DFT (r2SCAN) gives Al11CaCr (space group C2/m) a plasma energy ħω_p of 3.74 eV, an rms electron group velocity at E_F of 5.03 ×10⁵ m/s, a ρ_0λ product of 19.3 ×10⁻¹⁶ Ω m², an ω_p,min of 2.89 eV, a plasma frequency along the direction where it is highest of 4.47 eV and an electrical resistivity times electron mean free path (ρ·λ) for transport along the best axis of 14.7 ×10⁻¹⁶ Ω m². DFT (r2SCAN) predicts that In3IrSr (space group Pnma) has a density of states at the Fermi energy of 0.52 per eV per atom.